{"formula": "RbLiZrF6", "sg": "#149", "xc": "HSE06", "remark": "doubtful", "orientationally averaged effective hole mass (harmonic average) [m_0]": 6.894}
{"formula": "Ga4Al3N7", "sg": "R3m", "xc": "HSE06", "theoretical band gap E_g [eV]": 3.09}
{"formula": "LaYGe2", "sg": "#38", "xc": "HSE06", "theoretical band gap E_g [eV]": 0.00}
{"formula": "CuZnCl3", "sg": "#36", "xc": "rVV10", "lowest q = 0 optical phonon frequency ν_opt (minus sign if imaginary) [cm⁻¹]": -46.96}
{"formula": "CoFePt2", "sg": "#119", "xc": "PBEsol+SOC", "remark": "not the ground state", "total magnetic moment per atom [μ_B/atom]": 0.36}
{"formula": "BaAuSi3", "sg": "#107", "xc": "LDA", "DOS within ~0.2 eV of E_F [states/eV per atom]": 0.239}
{"formula": "HfPtSSe3", "sg": "#156", "case": "+4.5% biaxial strain in (0001), no Poisson relaxation", "xc": "rVV10", "lowest q = 0 optical phonon frequency ν_opt (minus sign if imaginary) [cm⁻¹]": 17.91}
{"formula": "Hf3Pt2SSe9", "sg": "#156", "xc": "r2SCAN+rVV10", "effective mass of electrons [m_0]": 0.49}